AlMo3 (#223), Li solute, rich limits from the elemental reference phases or the onset of spontaneous vacancy formation, neglecting secondary compound phases / optB86b-vdW on r2SCAN geometries (remark: the same calculation in r2SCAN missed its lab check; this route is in doubt) / equilibrium activation energy Q for diffusion via Mo vacancies in the Mo-rich limit, measured from its lowest-energy site: 6.43 eV / activation energy for Mo-vacancy-mediated diffusion at equilibrium under Al-rich conditions, referenced to the most stable site: 5.44 eV
MoN (Pnma), dissolved Fe, rich limits set by the pure elements or spontaneous vacancies, ignoring other compounds / RPBE on r2SCAN geometries (remark: the same calculation in r2SCAN missed its lab check; the perfect host can distort, which makes this less sure; this route is in doubt) / equilibrium activation energy Q for diffusion via Mo vacancies in the Mo-rich limit, measured from its lowest-energy site: 2.66 eV / activation energy for Mo-vacancy-mediated diffusion at equilibrium under N-rich conditions, referenced to the most stable site: 2.22 eV